Task: estimate the transition-state theory on optB88-vdW//r²SCAN+rVV10 (no better than guessing on published processes) result for the initial uptake of bis(ethylbenzene)molybdenum with no inhibitor on bare Mo(110) versus α-cristobalite SiO2(101) with 4.9 single silanols per nm² (precursor at 10 Pa) (remark: r2SCAN+rVV10 missed its lab check on sticking probabilities; first steps on ideal surfaces, not a film's selectivity; the limits are for a further step that takes 1 s or no time; this approach missed its lab check on selectivity; uptake on Mo(110) may be too high; uptake on hydroxylated cristobalite may be too low).
Answer: lower limit of log10 of the uptake rate on Mo(110) over that on hydroxylated cristobalite (150 °C) 8.0, lower limit of log10 of the uptake rate on Mo(110) over that on hydroxylated cristobalite (250 °C) 7.6, lower limit of log10 of the uptake rate on Mo(110) over that on hydroxylated cristobalite (350 °C) 7.4, upper limit of log10 of the uptake rate on Mo(110) over that on hydroxylated cristobalite (150 °C) 9.7, upper limit of log10 of the uptake rate on Mo(110) over that on hydroxylated cristobalite (250 °C) 11.6 and upper limit of log10 of the uptake rate on Mo(110) over that on hydroxylated cristobalite (350 °C) 12.9